DFT results

Q: What does r²SCAN give for Fe2 Mn3 Ni1 Pt2 (space group Pmm2) (under biaxial strain of -1.5% in the (001) plane)?
A: The density of states within about 0.2 eV of the Fermi level is 0.884 states/eV per atom, the spin polarisation near the Fermi level is -21.31 % and the largest spin moment on one atom is 3.422 μB.